DFT results

## phosphosilicate glass with one P to eight Si (modelled as Si32P4O74), reaction P-O + NH3 → P-NH2 + H-O of one molecule with one P-O bond, at one 1.57 Å bond picked as typical, with the attacked P bonded to 4 O, and the leaving O to 1 P and 1 Si at an angle of 134° to the bond
transition-state theory on r2SCAN+rVV10 results
remark: not checked against measurements; the glass is a bond-switching model; the highest of 2 saddles; the H passes by way of another atom; a higher saddle may lie on the way; no tunnelling or back reaction
base-10 logarithm of the ZPE-inclusive rate prefactor in s⁻¹ at 25 °C: 12.0
log10 of the first-order rate constant in s⁻¹ at 400 °C for a molecule adjacent to the bond: -2.7
log₁₀ of the pseudo-first-order rate constant per bond in s⁻¹, in equilibrium with gas at 1 bar and 400 °C: -5.5
base-10 logarithm of the ZPE-inclusive rate prefactor in s⁻¹ at 400 °C: 11.1
log10 of the first-order rate constant in s⁻¹ at 900 °C for a molecule adjacent to the bond: 2.9
log₁₀ of the pseudo-first-order rate constant per bond in s⁻¹, in equilibrium with gas at 1 bar and 900 °C: -0.9

## amorphous Hf2Si2O5N2, reaction Hf-O + H2O → Hf-OH + H-O of one molecule with one Hf-O bond, at one 2.36 Å bond picked as typical, with the attacked Hf bonded to 6 O and 1 N, and the leaving O to 3 Hf at angles of 91° and 124° to the bond
transition-state theory on r2SCAN+rVV10 results
remark: not checked against measurements; a learned potential made the glass; other bonds change too; no tunnelling or back reaction
base-10 logarithm of the ZPE-inclusive rate prefactor in s⁻¹ at 25 °C: 14.4
base-10 logarithm of the ZPE-inclusive rate prefactor in s⁻¹ at 400 °C: 13.4
base-10 logarithm of the ZPE-inclusive rate prefactor in s⁻¹ at 900 °C: 13.2

## hydrogenated amorphous silicon nitride (SiN:H) with 20% H (modelled as Si44N62H26), reaction Si-N + NH3 → Si-NH2 + H-N of one molecule with one Si-N bond, at one 1.75 Å bond picked as typical, with the attacked Si bonded to 4 N, and the leaving N to 3 Si at angles of 116° and 125° to the bond
transition-state theory on r2SCAN+rVV10 results
remark: not checked against measurements; the glass is a bond-switching model; the attacked bond doesn't fully break; no tunnelling or back reaction
base-10 logarithm of the ZPE-inclusive rate prefactor in s⁻¹ at 25 °C: 14.1
log10 of the first-order rate constant in s⁻¹ at 400 °C for a molecule adjacent to the bond: -10.2
log₁₀ of the pseudo-first-order rate constant per bond in s⁻¹, in equilibrium with gas at 1 bar and 400 °C: -16.9
base-10 logarithm of the ZPE-inclusive rate prefactor in s⁻¹ at 400 °C: 13.1
log10 of the first-order rate constant in s⁻¹ at 900 °C for a molecule adjacent to the bond: -0.6
log₁₀ of the pseudo-first-order rate constant per bond in s⁻¹, in equilibrium with gas at 1 bar and 900 °C: -7.7

## a-SiCN:H with 39 at.% H (modeled as Si36N22C28H54), reaction Si-C + NH3 → Si-NH2 + H-C of one molecule with one Si-C bond, at one 1.85 Å bond picked as typical, with the attacked Si bonded to 1 N and 3 C, and the leaving C to 1 H and 3 Si at angles of 104°, 111° and 116° to the bond
transition-state theory on r2SCAN+rVV10 results
remark: not checked against measurements; the glass is a bond-switching model; no tunnelling or back reaction
base-10 logarithm of the ZPE-inclusive rate prefactor in s⁻¹ at 25 °C: 10.5
log10 of the first-order rate constant in s⁻¹ at 400 °C for a molecule adjacent to the bond: -17.0
log₁₀ of the pseudo-first-order rate constant per bond in s⁻¹, in equilibrium with gas at 1 bar and 400 °C: -19.2
base-10 logarithm of the ZPE-inclusive rate prefactor in s⁻¹ at 400 °C: 9.9
log10 of the first-order rate constant in s⁻¹ at 900 °C for a molecule adjacent to the bond: -5.7
log₁₀ of the pseudo-first-order rate constant per bond in s⁻¹, in equilibrium with gas at 1 bar and 900 °C: -8.7

## H-free amorphous silicon oxycarbide with 9 at.% C (Si42C10O64 model), reaction Si-C + H2O → Si-OH + H-C of one molecule with one Si-C bond, at one 1.87 Å bond picked as typical, with the attacked Si bonded to 2 O and 2 C, and the leaving C to 4 Si at angles of 101°, 105° and 127° to the bond
transition-state theory on r2SCAN+rVV10 results
remark: not checked against measurements; the glass is a bond-switching model; no tunnelling or back reaction
base-10 logarithm of the ZPE-inclusive rate prefactor in s⁻¹ at 900 °C: 12.9

## Si40O70 model of amorphous SiOₓ with x = 1.75, reaction Si-O + H2O → Si-OH + H-O of one molecule with one Si-O bond, at one 1.63 Å bond picked as typical, with the attacked Si bonded to 4 O, and the leaving O to 2 Si at an angle of 139° to the bond
transition-state theory on r2SCAN+rVV10 results
remark: not checked against measurements; the glass is a bond-switching model; the highest of 2 saddles; rough, as the saddle's unstable mode wasn't resolved; a higher saddle may lie on the way; no tunnelling or back reaction
base-10 logarithm of the ZPE-inclusive rate prefactor in s⁻¹ at 900 °C: 11.2

## HfO2 with an amorphous structure, reaction Hf-O + NH3 → Hf-NH2 + H-O of one molecule with one Hf-O bond, at one 3.55 Å bond picked for a low transition state, with the attacked Hf bonded to 6 O, and the leaving O to 3 Hf at angles of 85°, 95° and 126° to the bond
transition-state theory on r2SCAN+rVV10 results
remark: not checked against measurements; a learned potential made the glass; other bonds change too; the attacked bond doesn't fully break; no tunnelling or back reaction
base-10 logarithm of the ZPE-inclusive rate prefactor in s⁻¹ at 25 °C: 14.4
base-10 logarithm of the ZPE-inclusive rate prefactor in s⁻¹ at 400 °C: 13.7
base-10 logarithm of the ZPE-inclusive rate prefactor in s⁻¹ at 900 °C: 13.5

## hydrogenated amorphous silicon carbide (SiC:H) with 42% H (modelled as Si40C44H60), reaction Si-Si + NH3 → Si-NH2 + H-Si of one molecule with one Si-Si bond, at one 2.39 Å bond picked for a low transition state, with the attacked Si bonded to 2 C and 2 Si, and the leaving Si to 1 H, 2 C and 1 Si at angles of 98°, 116° and 116° to the bond
transition-state theory on r2SCAN+rVV10 results
remark: not checked against measurements; the glass is a bond-switching model; no tunnelling or back reaction
base-10 logarithm of the ZPE-inclusive rate prefactor in s⁻¹ at 900 °C: 11.8

## amorphous SiO2 (OH/Si = 1/6, modeled as Si36O75H6), reaction Si-OH + NH3 → Si-NH2 + H2O of one molecule with one Si-OH bond, at one 1.61 Å bond picked as typical, with the attacked Si bonded to 4 O, and the leaving O to 1 H and 1 Si at an angle of 119° to the bond
transition-state theory on r2SCAN+rVV10 results
remark: not checked against measurements; the glass is a bond-switching model; no tunnelling or back reaction
base-10 logarithm of the ZPE-inclusive rate prefactor in s⁻¹ at 900 °C: 13.5

## organosilicate glass (SiCOH) with CH2 as a quarter of its bridges (modelled as Si32C16O48H32), reaction Si-O + HBr → Si-Br + H-O of one molecule with one Si-O bond, at one 1.62 Å bond picked for a low product, with the attacked Si bonded to 4 O, and the leaving O to 2 Si at an angle of 131° to the bond
transition-state theory on r2SCAN+rVV10 results
remark: not checked against measurements; the glass is a bond-switching model; the highest of 2 saddles; rough, as the saddle's unstable mode wasn't resolved; no tunnelling or back reaction
base-10 logarithm of the ZPE-inclusive rate prefactor in s⁻¹ at 900 °C: 11.1

## organosilicate glass (SiCOH) with one methyl group to three Si (modelled as Si30C10O55H30), reaction Si-CH3 + NH3 → Si-NH2 + CH4 of one molecule with one Si-CH3 bond, at one 1.83 Å bond picked for a low product, with the attacked Si bonded to 3 O and 1 C, and the leaving C to 3 H and 1 Si at angles of 109°, 112° and 113° to the bond
transition-state theory on r2SCAN+rVV10 results
remark: not checked against measurements; the glass is a bond-switching model; no tunnelling or back reaction
base-10 logarithm of the ZPE-inclusive rate prefactor in s⁻¹ at 900 °C: 14.3

## organosilica glass (SiCOH) with equimolar CH3 and Si (model composition Si22C22O33H66), reaction Si-CH3 + H2O → Si-OH + CH4 of one molecule with one Si-CH3 bond, at one 1.83 Å bond picked for a low product, with the attacked Si bonded to 3 O and 1 C, and the leaving C to 3 H and 1 Si at angles of 108°, 111° and 113° to the bond
transition-state theory on r2SCAN+rVV10 results
remark: not checked against measurements; the glass is a bond-switching model; no tunnelling or back reaction
base-10 logarithm of the ZPE-inclusive rate prefactor in s⁻¹ at 25 °C: 14.9
log10 of the first-order rate constant in s⁻¹ at 400 °C for a molecule adjacent to the bond: -1.4
log₁₀ of the pseudo-first-order rate constant per bond in s⁻¹, in equilibrium with gas at 1 bar and 400 °C: -8.9
base-10 logarithm of the ZPE-inclusive rate prefactor in s⁻¹ at 400 °C: 13.6
log10 of the first-order rate constant in s⁻¹ at 900 °C for a molecule adjacent to the bond: 4.6
log₁₀ of the pseudo-first-order rate constant per bond in s⁻¹, in equilibrium with gas at 1 bar and 900 °C: -2.9